Compound	Space group	Case	Theory	Remark	Lowest E_f (antisite pair) [eV]
thallium tantalum selenide (TlTaSe3)	Pnma	-	r2SCAN+rVV10	-	2.53
mercury zinc telluride (HgZn3Te4)	I-42m	elements: metals	r²SCAN	-	0.03
intermetallic Sr3Cu8Sn4	P63mc	-	r²SCAN	-	0.89
neodymium gallium telluride (Nd2GaTe)	R-3m	elements: metals	r²SCAN	-	0.58
LaPdIn	P-62m	-	r²SCAN	-	1.16
bismuth copper sulfide (BiCuS)	Pnma	-	r²SCAN	-	0.96
T2-MgAl2C2	P-3m1	-	r²SCAN	-	2.34
Ca3SnTe4	P4/mmm	-	r²SCAN	-	0.27
intermetallic La4Pd3Bi8	P-4m2	-	r2SCAN+rVV10	another defect is cheaper	1.73
Ag2K2GeS4	Fddd	-	r2SCAN+rVV10	-	1.21
Ga3CuAs2Te2	C2	elements: metals	r2SCAN+rVV10	-	0.20
iron cobalt germanide (Fe6CoGe)	R-3m	-	r²SCAN	-	-0.24
rhenium cobalt boride (Re2Co21B6)	Fm-3m	-	r²SCAN	-	0.77
intermetallic Hf2Pt3Zn	P4mm	-	r²SCAN	-	-0.48
MgBeSi2P4	C2	elements: metals	r2SCAN+rVV10	-	0.37
intermetallic Ba2AuBi	Fm-3m	-	r²SCAN	-	1.42